Calculated properties

Calculations on Zr2NiGa3 in Cm with anisotropic Eliashberg theory in r²SCAN yield a superconducting temperature by anisotropic Eliashberg theory in r2SCAN, with any correction for spin-orbit coupling of 0.1 K.
With HSE06, we obtain for LiNb2O5 in Cc a computed band gap of 0.8 eV.
Calculations on ZnMnF6 in R-3 with Boltzmann equation in the hybrid HSE06 (remark: without scattering by spins) yield a ratio of the best direction's lattice thermal conductivity to the worst's at 300 K by the Boltzmann equation in HSE06 of 1.33, a lattice thermal conductivity in its worst direction at 300 K by the Boltzmann equation in HSE06 of 2.97 W/(m K) and a mean lattice thermal conductivity in HSE06 at 300 K of 3.3 W/(m K).
Calculations on the (10-10) face of calciotantite (CaTa4O11) with r²SCAN+rVV10 yield a surface energy of 1.5 J/m².
With isotropic Eliashberg theory in r²SCAN, we obtain for Ca3Cu4Zn4 in I-43m a superconducting temperature by isotropic Eliashberg theory in r2SCAN, with any correction for spin-orbit coupling of 0.0 K.
Calculations on CdZn7Se8 in F-43m with r²SCAN yield a computed Kane energy of the transition across the least direct gap of 11.51 eV.
With isotropic Eliashberg theory in r²SCAN, we obtain for La2Ni2Ag in Cmmm a superconducting temperature by isotropic Eliashberg theory in r2SCAN, with any correction for spin-orbit coupling of 1.5 K.
Calculations on Tl2CdGeTe4 in I-42m with an independent-particle absorption spectrum (r²SCAN, shifted to HSE06's gap) yield a computed height of the onset of absorption above the band gap of 0.44 eV, a birefringence at 589 nm of 0.531 and a refractive index at 589 nm of 3.95.
With PBEsol, we obtain for BaLaSmCuO5 in Cmmm (temperature: 300) a share of the heat-carrying phonons' scattering that is by four-phonon collisions at 300 K by the Boltzmann equation in PBEsol of 10.3 % and a free path beyond which half of the heat is carried at 300 K by the Boltzmann equation in PBEsol of 14.3 nm.
With r²SCAN, we obtain for BaAl12O19 in P63mc a bulk modulus of 206 GPa.
Calculations on MgHf3N4 in I4/mmm with r²SCAN yield a volume of 11 Å³ per atom.
With phonons at Γ and the response to a field (r²SCAN+rVV10), we obtain for PbLa2Te4 in C2/m a static permittivity, as AMSET was given it of 23.5 and a polar phonon's effective energy of 16 meV.